Simulation summary

gas-phase dissociative ionization e⁻ + AsCl2(SMe) → AsCl2 + SMe⁺ (rearranged) + 2 e⁻ by B2GP-PLYP-D3(BJ)//ωB97X-D3(BJ) (remark: not checked against measurements) => thermodynamic threshold (T = 0 K) 10.39 eV
gas-phase dissociative electron attachment e⁻ + Ru(CO)(tBu-dad) → Ru(CO) + tBu-dad⁻, tBu-dad: 1,4-di-tert-butyl-1,4-diazabutadiene by PBE0-D3(BJ)//ωB97X-D3(BJ) (remark: not checked against measurements; a ground state's spin is unsure) => thermodynamic threshold (T = 0 K) 2.47 eV
Nb(t-C4H9)Cl4(g) + e⁻ → NbCl4(g) + t-C4H9⁻(g) by r2SCAN-D4//ωB97X-D3(BJ) (remark: not checked against measurements) => thermodynamic threshold (T = 0 K) 1.35 eV
the gas-phase ion-pair formation e⁻ + GeH(NMe2)2 → GeH(NMe2)⁻ + NMe2⁺ (rearranged) + e⁻ by ωB97M-V//ωB97X-D3(BJ) (remark: not checked against measurements) => thermodynamic threshold (T = 0 K) 6.73 eV